First-principles data

r2SCAN predicts that Ir2Pd (space group Immm) has an enthalpy of formation of 0.12 eV atom⁻¹.
r2SCAN gives GdYCu4 (space group Imm2) a B0 of 85 GPa.